formula; space group; functional; result
SrV2O6; Pnma; HSE06; calculated minimum vertical gap between the valence and conduction bands 4.35 eV
Ag6SiO4(SeO4); I41/amd; HSE06; "calculated minimum vertical gap between the valence and conduction bands 0.81 eV; calculated band gap in the presence of spin-orbit coupling 0.81 eV"
Cs8CoAu8I16Br7; P1; HSE06; calculated minimum vertical gap between the valence and conduction bands 0.54 eV
ilmenite-type NaBiO3; -; HSE06; calculated minimum vertical gap between the valence and conduction bands 2.74 eV